With DFT (r2SCAN), we obtain for the silicon–titanium complex (SiN–TiSi) in beta-Si3N4 [No. 176] (defect charge +3, Cs point symmetry) an average distance between the defect Si atom and 3 neighboring N atoms of 1.710 Å and a total spin magnetic moment of 2 μ_B.